## O vacancy plus 2 H near the a-SiO2/a-InGaZnO4 heterointerface, model 2, 1.7 angstroms inside the SiO2 (amorphous) from interface 1
TASK results
remark: one site in one model; a metastable level in HSE06; the passivant doesn't stay bonded at the defect; includes a wider rearrangement of the stack; its depth differs with its charge; the same calculation in HSE06 missed its lab check
+2/0 CTL referenced to the VBM of amorphous InGaZnO4: 1.11 eV

## Al_Ga + F near the interface of amorphous Al2O3 on amorphous InGaZnO4, 2.2 angstroms inside the InGaZnO4 (amorphous) from interface 1
HSE results
remark: one site in one model; a metastable level; the glass itself may hold the carrier; an unsure charge correction; this method missed its lab check
0/-1 CTL referenced to the VBM of amorphous InGaZnO4: 0.71 eV